DFT results

At the r2SCAN+rVV10 level, HfEu₂O₄ (I4/mmm) shows a ΔHf of -3.46 eV atom⁻¹.

According to r²SCAN, RbLiMoO4 (Cm) has a ΔHf of -2.31 eV atom⁻¹.

According to HSE, LiYGeO4 (Pnma) has a ΔHf of -2.60 eV atom⁻¹.

According to r²SCAN, K₂Si₂O₅ (Cccm) has a ΔHf of -2.70 eV atom⁻¹. When K2Si2O5 (monoclinic, Cc) is measured, the formation enthalpy is -2508.7 kJ/mol (298 K).

At the r2SCAN+U level, Mn3SbO6 (P1) shows a ΔHf of -1.93 eV atom⁻¹.

At the r2SCAN+rVV10 level, WLaO₃N (P1) shows a ΔHf of -2.59 eV atom⁻¹.

At the r2SCAN+rVV10 level, Fe₂SbSe₄Cl (C2/c) shows a ΔHf of -0.43 eV atom⁻¹.

According to r2SCAN+rVV10, Li3Ga2I6 (P-31m) has a ΔHf of -0.92 eV atom⁻¹.

At the r2SCAN+rVV10 level, Mn₂CrRb₃P₃ (Cmme) shows a ΔHf of -0.57 eV atom⁻¹.

According to r2SCAN+U, CrMnCuO₄ (Imma) has a ΔHf of -1.81 eV atom⁻¹.

According to r2SCAN+D4, Ta2NbBr7 (I4/mmm) has a ΔHf of -1.02 eV atom⁻¹.

At the r2SCAN+rVV10 level, Tl₂Cs₃Cl₅ (I4/m) shows a ΔHf of -1.87 eV atom⁻¹.

According to r²SCAN, Zn(OH)Cl (P21) has a ΔHf of -1.31 eV atom⁻¹.

According to r2SCAN+U, V₂LaSrO₆ (P1) has a ΔHf of -3.12 eV atom⁻¹.

At the r²SCAN level, PdV₄TiSb₂ (P-4m2) shows a ΔHf of -0.27 eV atom⁻¹.

According to r2SCAN+rVV10, SiF4 (P42/nmc) has a ΔHf of -3.40 eV atom⁻¹.

At the r²SCAN level, G-phase Nb6Fe16Si7 (Fm-3m) shows a ΔHf of -0.31 eV atom⁻¹.

At the r²SCAN level, FeCa₂LiN₂ (P4₂/mnm) shows a ΔHf of -0.76 eV atom⁻¹.

According to r²SCAN, OsZr₆As₂ (P-62m) has a ΔHf of -0.80 eV atom⁻¹.

At the r2SCAN+U level, FeMnF₆ (P2₁/c) shows a ΔHf of -2.68 eV atom⁻¹.

At the r²SCAN level, Ti5BeTe2 (I4/mcm) shows a ΔHf of -0.48 eV atom⁻¹.

According to r²SCAN, NdLi₂Te₂ (P-3m1) has a ΔHf of -1.37 eV atom⁻¹.

According to r²SCAN, Ir₃Rh₃Sc₂B (Fmm2) (NSP calculation) has a ΔHf of -0.82 eV atom⁻¹.

At the r2SCAN+U+rVV10 level, MnCsF₄ (P4/mbm) shows a ΔHf of -2.98 eV atom⁻¹.

At the r²SCAN level, GaAg₂Sc (Fm-3m) shows a ΔHf of -0.29 eV atom⁻¹.

At the GGA-PBE level, NaLiWO4 (Cmcm) shows a ΔHf of -2.20 eV atom⁻¹.

According to r²SCAN, 6H-perovskite Ru₂LaBa₃O₉ has a ΔHf of -2.45 eV atom⁻¹.

At the r2SCAN+rVV10 level, ThBiY₃Se₅ (Cmmm) shows a ΔHf of -1.65 eV atom⁻¹.

According to GGA-PBE, NbIr2B2 (Cc) (no spin) has a ΔHf of -0.50 eV atom⁻¹.

According to r2SCAN+rVV10, Cs₂Ge₂O₃ (R-3m) has a ΔHf of -1.55 eV atom⁻¹.

According to r²SCAN, Mn₂Mg₃LiTe₆ (P1) has a ΔHf of -0.81 eV atom⁻¹.

According to r²SCAN, RhLi₄F₇ (F-43m) has a ΔHf of -2.70 eV atom⁻¹.